Simulation summary

Task: estimate the phonons alone in r2SCAN, at 300 K result for orthorhombic MgIr3Al2 (Cmmm, orthorhombic).
Answer: r2SCAN electron mean free path at 300 K 74.9 nm

Q: What does phonons alone in r2SCAN, at 300 K give for tetragonal AcCuSb2 (P4/nmm, tetragonal)?
A: The r2SCAN electron mean free path at 300 K is 4.2 nm.

Q: What does phonons alone in r2SCAN, at 300 K give for Heusler MgNi2In (Fm-3m, cubic)?
A: The r2SCAN electron mean free path at 300 K is 15.4 nm.

Q: What does phonons alone in r2SCAN, at 300 K give for hexagonal TaBeB (P6_3/mmc, hexagonal)?
A: The r2SCAN electron mean free path at 300 K is 43.0 nm.